Computed values

## V₄Cu₃YO₁₂ (No. 12)
r2SCAN+U results
rms displacement at 298 K (Y, a): 0.079 Å
rms displacement at 298 K (Y, b): 0.080 Å
rms displacement at 298 K (Y, c): 0.082 Å
rms displacement at 298 K (Cu, a): 0.069 Å
rms displacement at 298 K (Cu, b): 0.068 Å
rms displacement at 298 K (Cu, c): 0.071 Å